DFT results

Within r²SCAN, the (010) SrCuCo2F8 surface [No. 65] (10.8 Å thick film) is found to have a surface energy of 0.40 J/m2. Within ωB97X, CdZnGe2As4 [I-4] is found to have a computed widest gap near the Fermi level of 4.492 eV and a computed gap between filled and empty levels of 4.492 eV. the (010) HfTa2C2 surface [No. 71] (8.6 Å thick film) was studied in LDA, where its computed band gap equals 0.00 eV. Within TASK, the (101) PdS surface [No. 131] (15.1 Å thick film) is found to have an ionization energy of 5.51 eV. Within r²SCAN, the (010) TiSn2 surface [No. 70] (4.8 Å thick film) is found to have a surface energy of 0.87 J/m2. In4GaP4Sb [No. 44] was studied in GGA-PBEsol (remark: without LO-TO splitting), where its highest zone-center phonon frequency equals 325 cm-1. A neutral K interstitial in KGeF3 [No. 11] (supercell of 30 atoms) was studied in HSE06, where its computed widest gap near the Fermi level equals 3.397 eV, its computed gap between filled and empty levels equals 0.537 eV, its net spin moment of the cell equals 1 μB and its largest spin moment on one atom equals 0.033 μB. ZrTa2WC4 [No. 160] was studied in GGA-PBEsol, where its formation energy equals -0.57 eV/atom. Within HSE06, Co5NiGa6 [No. 65] is found to have a computed band gap of 0.00 eV. The (100) surface of Ir3RhAl4 [I4/mmm] (6.3 Å film) was studied in HSE06, where its work function equals 4.99 eV. Within HISS, substitutional Ir on the Pt site in Pt2B [No. 194] (on 1 of 16 sublattice sites) is found to have a density of states within about 0.4 eV of the Fermi level of 0.356 states/eV per atom. Y2RhSi2 [No. 12] was studied in WC, where its density of states within about 0.2 eV of the Fermi level equals 0.671 states/eV per atom. Within r²SCAN+rVV10, Cs2BaCd2O4 [C2/m] (remark: doubtful: it includes the strain energy of another functional's geometry) is found to have a formation energy of -1.67 eV/atom. Substitutional Nb on the Pd site in PdCoO2 delafossite (on 1 of 7 sublattice sites) was studied in HSE06, where its density of states within about 0.4 eV of the Fermi level equals 0.091 states/eV per atom. the (001) CsHg2GaSe4 surface [No. 23] (9.1 Å thick film) was studied in HSE06, where its ionization energy equals 6.16 eV. Within r²SCAN, Sr2Au4Al3Ge [No. 115] is found to have a lattice constant a of 4.496 Å and a lattice constant c of 10.52 Å.